Simulation summary

Calculations on AuAlBr5 (C2/c) with r2SCAN+rVV10 yield a volume of 31.1 Å³ per atom. Calculations on alpha-Pu2O3 with HSE06 yield a calculated least direct gap of 1.37 eV. With r2SCAN, we obtain for ScMnSn (P-62m) a mean Bader basin volume (Sc) of 12.8 Å³, a mean Bader basin volume (Mn) of 17.2 Å³ and a mean Bader basin volume (Sn) of 31.6 Å³. With r2SCAN+rVV10, we obtain for Rb6Br5 (C2/m) a plasma frequency of 0.17 eV, a rms Fermi velocity of 1.41 ×10⁵ m/s, a lowest plasma frequency of 0.17 eV, a highest plasma frequency of 0.18 eV and a spin polarisation of current of -72 %.